Computed values

We ran r2SCAN on TiRuIrGa in F-43m, no. 216 (300 K) and found that its frequency at which the normalised accumulated lattice thermal conductivity for 100 nm crystallites reaches 50% is 107 1/cm and its frequency at which the normalised accumulated lattice thermal conductivity for 100 nm crystallites reaches 90% is 213 1/cm.

When BaAg2Hg2O4 in P4/nbm, no. 125 (300 K) is calculated with r2SCAN, the frequency at which the normalised accumulated lattice thermal conductivity for 100 nm crystallites reaches 50% is 36 1/cm and the frequency at which the normalised accumulated lattice thermal conductivity for 100 nm crystallites reaches 90% is 203 1/cm.

We ran r2SCAN+U on FeAl2TeO8 in Cmmm, no. 65 (300 K) and found that its frequency at which the normalised accumulated lattice thermal conductivity for 100 nm crystallites reaches 50% is 173 1/cm and its frequency at which the normalised accumulated lattice thermal conductivity for 100 nm crystallites reaches 90% is 410 1/cm.

We ran r2SCAN+rVV10 on CmHBr2 in P6_3/mmc, no. 194 (600 K) and found that its frequency at which the normalised accumulated lattice thermal conductivity for 100 nm crystallites reaches 50% is 54 1/cm and its frequency at which the normalised accumulated lattice thermal conductivity for 100 nm crystallites reaches 90% is 100 1/cm.

When LiErW2O8 in P2/c, no. 13 (300 K) is calculated with r2SCAN, the frequency at which the normalised accumulated lattice thermal conductivity for 100 nm crystallites reaches 50% is 70 1/cm and the frequency at which the normalised accumulated lattice thermal conductivity for 100 nm crystallites reaches 90% is 444 1/cm.

We ran r2SCAN+U on Ca3Mn2O7 in Cmc21 (at 600 K) and found that its frequency at which the normalised accumulated lattice thermal conductivity for 100 nm crystallites reaches 50% is 85 1/cm and its frequency at which the normalised accumulated lattice thermal conductivity for 100 nm crystallites reaches 90% is 413 1/cm.

We ran r2SCAN on Pr2O2Te in I4/mmm (at 300 K) and found that its frequency at which the normalised accumulated lattice thermal conductivity for 100 nm crystallites reaches 50% is 84 1/cm and its frequency at which the normalised accumulated lattice thermal conductivity for 100 nm crystallites reaches 90% is 386 1/cm.

When BiGa2Al(BO3)4 in C2 (at 300 K) is calculated with r2SCAN, the frequency at which the normalised accumulated lattice thermal conductivity for 100 nm crystallites reaches 50% is 102 1/cm and the frequency at which the normalised accumulated lattice thermal conductivity for 100 nm crystallites reaches 90% is 250 1/cm.

We ran r2SCAN+rVV10 on AgCuAl2Te4 in I-4, no. 82 (600 K) and found that its frequency at which the normalised accumulated lattice thermal conductivity for 100 nm crystallites reaches 50% is 35 1/cm and its frequency at which the normalised accumulated lattice thermal conductivity for 100 nm crystallites reaches 90% is 95 1/cm.

When La2MgGeO6 in R-3, no. 148 (300 K) is calculated with r2SCAN, the frequency at which the normalised accumulated lattice thermal conductivity for 100 nm crystallites reaches 50% is 97 1/cm and the frequency at which the normalised accumulated lattice thermal conductivity for 100 nm crystallites reaches 90% is 492 1/cm.

We ran r2SCAN on Zr2FePdSb2 in I-42d, no. 122 (600 K) and found that its frequency at which the normalised accumulated lattice thermal conductivity for 100 nm crystallites reaches 50% is 78 1/cm and its frequency at which the normalised accumulated lattice thermal conductivity for 100 nm crystallites reaches 90% is 166 1/cm.

We ran r2SCAN+U on BiCrSnO6 in P4_2nm, no. 102 (300 K) and found that its frequency at which the normalised accumulated lattice thermal conductivity for 100 nm crystallites reaches 50% is 92 1/cm and its frequency at which the normalised accumulated lattice thermal conductivity for 100 nm crystallites reaches 90% is 232 1/cm.

We ran r2SCAN+rVV10 on BiScSe3 in P2_1/m, no. 11 (300 K) and found that its frequency at which the normalised accumulated lattice thermal conductivity for 100 nm crystallites reaches 50% is 45 1/cm and its frequency at which the normalised accumulated lattice thermal conductivity for 100 nm crystallites reaches 90% is 149 1/cm.

When MnCrF4 in P2_1/c, no. 14 (300 K) is calculated with r2SCAN+U, the frequency at which the normalised accumulated lattice thermal conductivity for 100 nm crystallites reaches 50% is 74 1/cm and the frequency at which the normalised accumulated lattice thermal conductivity for 100 nm crystallites reaches 90% is 233 1/cm.

When Ba2HfZrO6 in Fm-3m, no. 225 (300 K) is calculated with r2SCAN, the frequency at which the normalised accumulated lattice thermal conductivity for 100 nm crystallites reaches 50% is 127 1/cm and the frequency at which the normalised accumulated lattice thermal conductivity for 100 nm crystallites reaches 90% is 298 1/cm.

When Ba2Hf3S8 in C2/m, no. 12 (300 K) is calculated with r2SCAN+rVV10, the frequency at which the normalised accumulated lattice thermal conductivity for 100 nm crystallites reaches 50% is 40 1/cm and the frequency at which the normalised accumulated lattice thermal conductivity for 100 nm crystallites reaches 90% is 120 1/cm.

When K2SrCeSe4 in P2/m (at 600 K) is calculated with r2SCAN+rVV10, the frequency at which the normalised accumulated lattice thermal conductivity for 100 nm crystallites reaches 50% is 58 1/cm and the frequency at which the normalised accumulated lattice thermal conductivity for 100 nm crystallites reaches 90% is 123 1/cm.

We ran r2SCAN+rVV10 on SbOF3 in P-1, no. 2 (300 K) and found that its frequency at which the normalised accumulated lattice thermal conductivity for 100 nm crystallites reaches 50% is 36 1/cm and its frequency at which the normalised accumulated lattice thermal conductivity for 100 nm crystallites reaches 90% is 220 1/cm.

We ran r2SCAN on BiNbO4 in P-1 (at 300 K) and found that its frequency at which the normalised accumulated lattice thermal conductivity for 100 nm crystallites reaches 50% is 53 1/cm and its frequency at which the normalised accumulated lattice thermal conductivity for 100 nm crystallites reaches 90% is 387 1/cm.

When Sm2O2Se in P-3m1, no. 164 (300 K) is calculated with r2SCAN, the frequency at which the normalised accumulated lattice thermal conductivity for 100 nm crystallites reaches 50% is 90 1/cm and the frequency at which the normalised accumulated lattice thermal conductivity for 100 nm crystallites reaches 90% is 145 1/cm.

When HfRhBi in F-43m (at 300 K) is calculated with r2SCAN, the frequency at which the normalised accumulated lattice thermal conductivity for 100 nm crystallites reaches 50% is 74 1/cm and the frequency at which the normalised accumulated lattice thermal conductivity for 100 nm crystallites reaches 90% is 130 1/cm.

When LiHgPO4 in P-421m (at 300 K) is calculated with r2SCAN+rVV10, the frequency at which the normalised accumulated lattice thermal conductivity for 100 nm crystallites reaches 50% is 73 1/cm and the frequency at which the normalised accumulated lattice thermal conductivity for 100 nm crystallites reaches 90% is 203 1/cm.

We ran r2SCAN on apatite-type Ba2La3Si3O12F (300 K) and found that its frequency at which the normalised accumulated lattice thermal conductivity for 100 nm crystallites reaches 50% is 49 1/cm and its frequency at which the normalised accumulated lattice thermal conductivity for 100 nm crystallites reaches 90% is 162 1/cm.

We ran r2SCAN+rVV10 on defect chalcopyrite cadmium indium telluride (600 K) and found that its frequency at which the normalised accumulated lattice thermal conductivity for 100 nm crystallites reaches 50% is 29 1/cm and its frequency at which the normalised accumulated lattice thermal conductivity for 100 nm crystallites reaches 90% is 53 1/cm.

We ran r2SCAN on YCu2O4 in C2/c, no. 15 (300 K) and found that its frequency at which the normalised accumulated lattice thermal conductivity for 100 nm crystallites reaches 50% is 101 1/cm and its frequency at which the normalised accumulated lattice thermal conductivity for 100 nm crystallites reaches 90% is 214 1/cm.

We ran r2SCAN on CaGeSiO5 in C2/c, no. 15 (600 K) and found that its frequency at which the normalised accumulated lattice thermal conductivity for 100 nm crystallites reaches 50% is 102 1/cm and its frequency at which the normalised accumulated lattice thermal conductivity for 100 nm crystallites reaches 90% is 371 1/cm.

We ran r2SCAN+rVV10 on LiTl2CuSe4 in I-4, no. 82 (300 K) and found that its frequency at which the normalised accumulated lattice thermal conductivity for 100 nm crystallites reaches 50% is 29 1/cm and its frequency at which the normalised accumulated lattice thermal conductivity for 100 nm crystallites reaches 90% is 78 1/cm.

When YBiO4 in P2/c, no. 13 (300 K) is calculated with r2SCAN, the frequency at which the normalised accumulated lattice thermal conductivity for 100 nm crystallites reaches 50% is 84 1/cm and the frequency at which the normalised accumulated lattice thermal conductivity for 100 nm crystallites reaches 90% is 354 1/cm.

When copper uranate in P2_1/c, no. 14 (300 K) is calculated with r2SCAN, the frequency at which the normalised accumulated lattice thermal conductivity for 100 nm crystallites reaches 50% is 71 1/cm and the frequency at which the normalised accumulated lattice thermal conductivity for 100 nm crystallites reaches 90% is 229 1/cm.

We ran r2SCAN+rVV10 on In2Se2S in C2/m (at 600 K) and found that its frequency at which the normalised accumulated lattice thermal conductivity for 100 nm crystallites reaches 50% is 38 1/cm and its frequency at which the normalised accumulated lattice thermal conductivity for 100 nm crystallites reaches 90% is 87 1/cm.

When Ba2Mn2As2O in C2/m, no. 12 (600 K) is calculated with r2SCAN, the frequency at which the normalised accumulated lattice thermal conductivity for 100 nm crystallites reaches 50% is 53 1/cm and the frequency at which the normalised accumulated lattice thermal conductivity for 100 nm crystallites reaches 90% is 111 1/cm.

When ZnPd2PtO6 in Cmmm, no. 65 (300 K) is calculated with r2SCAN, the frequency at which the normalised accumulated lattice thermal conductivity for 100 nm crystallites reaches 50% is 120 1/cm and the frequency at which the normalised accumulated lattice thermal conductivity for 100 nm crystallites reaches 90% is 373 1/cm.